Computed values

Formula & Symmetry & Case & Functional & Result \\
\hline
In$_2$AlP$_3$(100) slab & I-4m2 & t$_{film}$ = 4.1 Å & HSE06@PBE & calculated smallest direct gap 2.691 eV \\
NiCu & - & (100) film, about 8 Å thick ({111} on the underlying cubic axes), with Ag for the outermost Cu & GGA-PBEsol & spin polarisation near the Fermi level -52.39 % \\
ordered Mg$_{0.5}$Cd$_{0.25}$Zn$_{0.25}$O(010) slab & Cm & t$_{film}$ = 5.1 Å & GGA-PBE & calculated band gap 1.75 eV \\
GeBi$_2$Te$_4$ & - & Br at the Te position (3-fold site) in a sheet, site fraction 1/16 & PET-OMat-S (machine-learned potential) & substitution energy -0.49 eV \\